- Pt3TeSe5 (P3m1): PBE+D3(BJ) density of states within about 0.2 eV of the Fermi level 0.300 states/eV per atom
- TaWS<sub>3</sub>Se, 2D sheet, uniaxially strained in-plane by +2%, normal to a shortest lattice vector: PBEsol transverse strain in the plane -0.477 %